Simulation summary

Q: What does HSE06 give for Ge$_3$STe$_2$ (space group #164)?
A: The computed bandgap is 0.4 eV.

Q: What does r²SCAN give for Hf3Cr2Ga6 (space group Pmmn)?
A: The net magnetization is 0.0 μB/atom.

Q: What does r²SCAN give for the (100) face of CoNiSi (cobalt nickel silicide) (space group #62)?
A: The specific surface energy is 2.1 J/m^2.

Task: estimate the the RPA on formation and cohesion (on r²SCAN's orbitals) result for Ni2SbTe (space group P-6m2).
Answer: atomisation energy per atom within the random phase approximation (RPA) 3.60 eV per atom and RPA formation energy -0.23 eV per atom

Task: estimate the r²SCAN result for the (110) face of CaTh$_3$N$_4$ (calcium thorium nitride) (space group #221).
Answer: work function 2.3 eV

Q: What does PBEsol+DMFT at 600 K, paramagnetic give for MgMnF5 (space group C2/c) (double counting: following, bands: pbesol, kelvin: 600)?
A: The paramagnetic DFT+DMFT gap is 2.86 eV, the largest long-lived local moment of the paramagnet along a single axis from dynamical mean-field theory is 3.91 μ_B and the maximum instantaneous local moment along a single axis (DMFT) is 3.96 μ_B.

Q: What does r²SCAN give for the (123) surface of Ta6Mo5Fe (space group Immm)?
A: The specific surface energy is 2.9 J/m^2.

Task: estimate the r²SCAN+rVV10 result for Bi$_3$O$_2$S$_3$ (space group #139).
Answer: heat of formation -0.8 eV per atom

Task: estimate the r²SCAN+U result for Ni6(P3O10)(P2O7)2 (space group P21/m).
Answer: atomic volume 11 Å³/atom

Q: What does r²SCAN give for Ti4MoC4N (space group P63/mmc)?
A: The atomic volume is 10 Å³/atom.

Q: What does HSE06 give for GeS$_4$Si (space group #82)?
A: The computed minimum vertical gap between the valence and conduction bands is 3.81 eV and the bandgap calculated with spin–orbit coupling (SOC) is 3.57 eV.

Task: estimate the r²SCAN+rVV10 result for AgSb$_2$Te$_4$ (space group #166).
Answer: computed bandgap 0.0 eV

Task: estimate the r²SCAN+rVV10 result for the (110) face of aluminum hydroxide (space group #19).
Answer: specific surface energy 1.0 J/m^2

Q: What does r²SCAN give for Ca2TiO4 (space group I4/mmm)?
A: The computed minimum vertical gap between the valence and conduction bands is 2.66 eV.

Q: What does the RPA on formation and cohesion (on r²SCAN's orbitals) give for Co$_8$Ni intermetallic (space group #139) (remark: from ferromagnetic hcp Co)?
A: The RPA formation energy is 0.122 eV per atom.

Task: estimate the r²SCAN result for B$_3$Ba$_4$KN$_6$ (space group #229).
Answer: modulus of rigidity 31 GPa and E-modulus 80 GPa

Task: estimate the r²SCAN result for TbPtCdIn$_4$ intermetallic (space group #123) (remark: 4f levels left out).
Answer: computed bandgap 0.0 eV

Q: What does HSE06, with r²SCAN's spin-orbit correction and a shift set by hand give for As$_5$BrCa$_8$ (space group #82) (light: lamp, lifetime: 1, gap: HSE06, bands: semilocal, shift: -0.47) (remark: with an input set by hand)?
A: The computed absorber band gap in the cell is 1.58 eV.

Task: estimate the HSE06, with r²SCAN's spin-orbit correction result for GeInTe$_3$ (space group #162).
Answer: computed absorber band gap in the cell 0.82 eV

Q: What does PBEsol give for Ba4In6O13 (space group Iba2)?
A: The heat of formation is -2.0 eV per atom.

Q: What does HSE06 give for CrF3 (space group R-3c)?
A: The HSE06-calculated average altermagnetic (AM) splitting of opposite-spin bands is 0.016 eV.

Q: What does r²SCAN give for Y$_2$Ni$_2$Ga$_7$Ge (yttrium nickel gallium germanide) (space group #107)?
A: The net magnetization is 0.0 μB/atom.

Q: What does HSE06 give for Mg$_2$Pt$_3$O$_8$ (magnesium platinum oxide) (space group #166)?
A: The computed minimum vertical gap between the valence and conduction bands is 3.57 eV.

Q: What does r²SCAN give for MnCo$_2$ intermetallic (space group #164)?
A: The largest atom-resolved magnetic moment is 3.40 μ_B, the saturation magnetisation μ_0M_s is 2.37 T, the magnitude of the spin polarization at the Fermi level is 50 % and the ferromagnetic stabilization energy relative to the lowest competing magnetic order is 190 meV per magnetic atom.

Task: estimate the r²SCAN result for AgBr$_2$Cl (space group #8).
Answer: atomic volume 28 Å³/atom

Q: What does HSE06 give for Al$_8$As$_7$Sb (space group #216)?
A: The computed bandgap is 1.6 eV.

Task: estimate the HSE06 result for BGeLiO$_4$ (space group #82).
Answer: bulk modulus calculated with the HSE06 hybrid functional 97 GPa, modulus of rigidity from HSE06 65 GPa and E (HSE06) 160 GPa

Q: What does r²SCAN give for the (123) face of mercury(II) molybdate (space group #88)?
A: The ionisation energy is 7.8 eV.

Q: What does HSE06 give for GeMg$_2$N$_4$Si (space group #7)?
A: The atomic volume is 11 Å³/atom.

Q: What does the RPA on a second structure type (on r²SCAN's orbitals) give for KGaTe$_2$ (potassium gallium telluride) (space group #122)?
A: The E$_{rel}$ (α-NaFeO$_2$ type, RPA) is 192 meV per atom and the absolute RPA energy difference from the α-NaFeO$_2$-type structure is 192 meV per atom.

Task: estimate the r²SCAN+rVV10 result for the (100) face of cubic potassium calcium chloride.
Answer: specific surface energy 0.3 J/m^2

Task: estimate the r²SCAN+U result for CaV$_4$O$_6$ (calcium vanadium oxide) (space group #11).
Answer: net magnetization 0.0 μB/atom